Calculated properties

rev-vdW-DF2 gives trigonal Ge2InSbTe5 (space group No. 156) (-1.5% uniaxial strain along [1-100]) (remark: doubtful) a DOS near E_F (about ±0.2 eV) of 0.272 states/eV per atom.
GGA-PBE gives tetragonal Cu2InSb (space group No. 123) (remark: doubtful) a DOS near E_F (about ±0.2 eV) of 0.389 states/eV per atom.
GGA-PBE predicts that rhombohedral Sb (space group R-3m) (-2.25% uniaxial strain along [1-100]) (remark: doubtful) has a DOS near E_F (about ±0.2 eV) of 0.088 states/eV per atom.
GGA-PBEsol predicts that PtNiSi2 (space group Pmn21) (-3% uniaxial strain along [010]) has a DOS near E_F (about ±0.2 eV) of 0.295 states/eV per atom, a strain energy per atom of 8.462 meV atom⁻¹ and a uniaxial stress (tension positive) of -6.405 GPa.
r²SCAN predicts that cubic YAlSe3 (space group No. 221) (at 2.5 GPa) has a DOS near E_F (about ±0.2 eV) of 0.159 states/eV per atom.
SCAN predicts that monoclinic MnCdSb2S2 (space group No. 6) has a DOS near E_F (about ±0.2 eV) of 0.387 states/eV per atom, a degree of spin polarisation around E_F of -12.63 % and a maximum site-projected spin moment of 3.050 μ_B.
MS2 predicts that orthorhombic CoAg2Cu (space group No. 25) (+3% biaxial strain in the (001) plane) has a DOS near E_F (about ±0.2 eV) of 0.359 states/eV per atom, a degree of spin polarisation around E_F of -24.02 % and a maximum site-projected spin moment of 2.046 μ_B.
optB88-vdW predicts that WSnSe4 (space group P3m1) (on the lattice of WSnS4) has a DOS near E_F (about ±0.2 eV) of 0.220 states/eV per atom.
WC gives cubic Fe5Co3 (space group No. 229) (+1.6% biaxial strain in the (001) plane) a DOS near E_F (about ±0.2 eV) of 0.494 states/eV per atom, a degree of spin polarisation around E_F of -32.04 % and a maximum site-projected spin moment of 2.691 μ_B.
DFT-LDA gives 1T-TaS2 a DOS near E_F (about ±0.2 eV) of 0.471 states/eV per atom and a mean Fermi velocity ⟨v_F⟩ of 5.550 10⁵ m/s.
GGA-PBEsol gives monoclinic TaRePb2Si2 (space group No. 12) a DOS near E_F (about ±0.2 eV) of 0.352 states/eV per atom.
WC gives orthorhombic TiNiSi4 (space group No. 22) a DOS near E_F (about ±0.2 eV) of 0.602 states/eV per atom.
GGA-PBEsol predicts that tetragonal SrNbO3 (space group No. 140) has a DOS near E_F (about ±0.2 eV) of 0.261 states/eV per atom and an energy per atom referenced to the Pm-3m structure of -6.38 meV atom⁻¹.
GGA-PBEsol gives CrRuAs2 (space group Pmc21) (remark: doubtful) a DOS near E_F (about ±0.2 eV) of 0.719 states/eV per atom and a degree of spin polarisation around E_F of 4.90 %.
Experimentally, unstrained Pd3Fe (Cu3Au type, Pm-3m) has an ordered moment of 3.1 μB (for Fe, atomically ordered, neutron diffraction). GGA-PBE gives L12 Pd3Fe (space group Pm-3m) (+1.2% biaxial strain in the (001) plane) a DOS near E_F (about ±0.2 eV) of 0.922 states/eV per atom, a mean Fermi velocity ⟨v_F⟩ of 2.941 10⁵ m/s, a degree of spin polarisation around E_F of -50.22 %, a maximum site-projected spin moment of 3.300 μ_B, a strain energy per atom of 2.341 meV atom⁻¹ and a ⟨σ_∥⟩ (tension positive) of 2.109 GPa.
r2SCAN+rVV10 predicts that SnPtTe4 (space group P-3m1) has a DOS near E_F (about ±0.2 eV) of 0.421 states/eV per atom.
GGA-PBE gives trigonal AgLiCu2Te2 (space group No. 164) a DOS near E_F (about ±0.2 eV) of 0.089 states/eV per atom.
GGA-PBEsol predicts that CaMgGe2Si2 (space group R3m) (-1.5% uniaxial strain along [1-100]) has a DOS near E_F (about ±0.2 eV) of 0.213 states/eV per atom, a strain energy per atom of 1.476 meV atom⁻¹ and a uniaxial stress (tension positive) of -1.504 GPa.
GGA-PBE predicts that tetragonal Cu2CoNi (space group No. 119) has a DOS near E_F (about ±0.2 eV) of 1.214 states/eV per atom, a mean Fermi velocity ⟨v_F⟩ of 2.199 10⁵ m/s, a degree of spin polarisation around E_F of -72.75 % and a maximum site-projected spin moment of 1.598 μ_B.
GGA-PBE gives tetragonal BaMnPb2 (space group No. 139) (remark: not the ground state) a DOS near E_F (about ±0.2 eV) of 0.872 states/eV per atom, a degree of spin polarisation around E_F of -3.15 % and a maximum site-projected spin moment of 3.803 μ_B.
GGA-PBE predicts that cubic Mn3IrN (space group No. 221) (remark: doubtful) has a DOS near E_F (about ±0.2 eV) of 1.266 states/eV per atom.
GGA-PBE predicts that orthorhombic Fe2RuPd2Ni3 (space group No. 25) has a DOS near E_F (about ±0.2 eV) of 1.076 states/eV per atom, a degree of spin polarisation around E_F of -11.34 % and a maximum site-projected spin moment of 3.049 μ_B.
GGA-PBEsol predicts that rhombohedral Ni4GeSi3 (space group No. 146) (+3% biaxial strain in the (0001) plane, other dimensions held) (remark: doubtful) has a DOS near E_F (about ±0.2 eV) of 0.371 states/eV per atom and a strain energy per atom of 24.48 meV atom⁻¹.
PW91 gives trigonal Cu2Pt3 (space group No. 164) a DOS near E_F (about ±0.2 eV) of 1.333 states/eV per atom.